{"formula": "FeNb2Te5S", "sg": "Cm", "xc": "MACE-MPA-0 (machine-learned potential)", "remark": "doubtful: it includes the strain energy of another functional's geometry", "enthalpy of formation [eV per atom]": -0.37}
{"formula": "orthorhombic Mg3Ga2Al", "sg": "Ibam", "xc": "rev-vdW-DF2", "remark": "doubtful: it includes the strain energy of another functional's geometry", "enthalpy of formation [eV per atom]": -0.12}
{"formula": "tetragonal Y2NiZn", "sg": "P4/mmm", "xc": "SevenNet-0 (machine-learned potential)", "enthalpy of formation [eV per atom]": -0.37}
{"formula": "monoclinic Mo5S3Se7", "sg": "Cm", "xc": "rVV10", "enthalpy of formation [eV per atom]": -0.71}
{"formula": "orthorhombic scandium(III) sulfide", "sg": "Fddd", "xc": "LDA", "remark": "doubtful: it includes the strain energy of another functional's geometry", "enthalpy of formation [eV per atom]": -2.15, "measured": "formation enthalpy -1171.5 kJ/mol (298 K)"}
{"formula": "orthorhombic In3AlP2Sb2", "sg": "Amm2", "xc": "r2SCAN", "enthalpy of formation [eV per atom]": -0.29}
{"formula": "orthorhombic Nb2MnFe2Al", "sg": "Cmcm", "xc": "PBEsol", "enthalpy of formation [eV per atom]": -0.29}
{"formula": "tetragonal Sr4Cu4ScAl3N4", "sg": "I4mm", "xc": "BLYP", "remark": "doubtful: it includes the strain energy of another functional's geometry", "enthalpy of formation [eV per atom]": -0.76}
{"formula": "Sn4O3Se3Te2", "sg": "Pm", "xc": "PBEsol", "remark": "doubtful: it includes the strain energy of another functional's geometry", "enthalpy of formation [eV per atom]": -0.50}
{"formula": "trigonal Co3PdNi2", "sg": "P3m1", "xc": "r2SCAN", "enthalpy of formation [eV per atom]": 0.07}
{"formula": "σ-nickel pyrophosphate", "sg": "P21/c", "xc": "HSE06", "remark": "not the ground state", "enthalpy of formation [eV per atom]": -2.08}
{"formula": "Cs2Y2S3Te", "sg": "P3m1", "xc": "PBEsol", "enthalpy of formation [eV per atom]": -1.77}